Calculated properties

Au2CaGa4Y [Amm2]
functional: HSE06
theoretical band gap: 0.0 eV

Ge2Y [I4/mmm]
functional: PET-OMAD-S (machine-learned potential)
formation energy: -0.5 eV/atom